Computed values

Compound	Symmetry	Functional	Difference between the lowest direct and fundamental band gaps (E_dir − E_g) in DD-r2SCANH [eV]
SrCa3O4	C2/m	DD-r²SCANH with spin-orbit coupling	0.30
wurtzite-stannite CZGeS	Pmn21	DD-r²SCANH with spin-orbit coupling	0.00
BiScSe3	Pnma	DD-r²SCANH with spin-orbit coupling	0.07
CuMgInTe3	Cm	DD-r²SCANH with spin-orbit coupling	0.00
ZnLa2O4	Pnma	DD-r²SCANH with spin-orbit coupling	0.04
inverse perovskite potassium auride oxide	-	DD-r²SCANH with spin-orbit coupling	0.06
cadmium hydroxide chloride	P-3m1	DD-r²SCANH with spin-orbit coupling	0.00
Be2CaN2	I4/mcm	DD-r²SCANH	0.11